Task: estimate the GGA-PBEsol result for a phosphorus dopant on a nitrogen site in Ca4Pd2N in I4/mmm (substituted fraction x = 1/5).
Answer: substitutional energy 1.30 eV

Q: What does r2SCAN meta-GGA give for N substituting for O in a sheet of CdSn2O2Br2 (10% N)?
A: The thickness d from the bottommost to the topmost atom is 4.043 Å, the average distance from the impurity site to the 4 nearest atoms is 2.193 Å and the areal strain based on area per atom is 0.130 %.

Task: estimate the HISS result for the (10-11) surface of Ni2CuSn4 in R-3m (10.7 Å film) (remark: doubtful: it includes the strain energy of another functional's geometry).
Answer: surface energy σ 0.95 J/m^2

Q: What does SevenNet-l3i5+D3(BJ) (machine-learned potential) give for Cd2Ga8P8SeS in Pm?
A: The bulk modulus B_0 is 73 GPa.